- cubic La3Al [Pm-3m]: DFT-PBEsol mean density of states in a window of roughly ±0.2 eV centred on EF 1.283 states/eV per atom, mean magnitude of the group velocity on the Fermi surface 3.358 10⁵ m/s, G_VRH 22.81 GPa, isotropic Young's modulus in the Voigt–Reuss–Hill (VRH) scheme 58.24 GPa, C11 64.57 GPa, C12 32.84 GPa
- SnPb3C2Ge2 [Pmm2], +0.8% biaxial strain in the (001) plane: DFT-HSE06 mean density of states in a window of roughly ±0.2 eV centred on EF 0.211 states/eV per atom, elastic strain energy 1.047 meV atom⁻¹, average in-plane stress (tensile positive) 0.851 GPa
- V2CuRuNi2Ga2 [C222]: DFT-r2SCAN mean density of states in a window of roughly ±0.2 eV centred on EF 0.760 states/eV per atom
- orthorhombic TiMoSi2 [Immm]: rev-vdW-DF2 mean density of states in a window of roughly ±0.2 eV centred on EF 0.612 states/eV per atom, mean magnitude of the group velocity on the Fermi surface 4.797 10⁵ m/s